{"compound": "amorphous InGaZnO4 of low density (5.53 g/cm³)", "system": "O atom (bonded to 2 In, 1 Ga and 1 Zn; 2.62 Å from the defect) at interstitial H (charge -1; as a hydroxyl; nearest metals Zn at 2.4 Å, Ga at 2.4 Å, Ga at 2.5 Å, Ga at 2.6 Å and In at 2.7 Å)", "method": "r²SCAN", "remark": "not checked against measurements; a learned potential made the glass; metals trap two of the electrons, and in HSE06 such forms are almost never as stable as charge +1; includes a lasting rearrangement of the glass; without the cell's charged background, about 0.2 eV higher per unit of positive charge; with the core hole its sign may differ", "O 1s binding energy shift without final-state effects, relative to the O average in the defect-free film [eV]": 0.77, "O 1s BE shift (initial state only, same atom, defective minus pristine) [eV]": -0.09}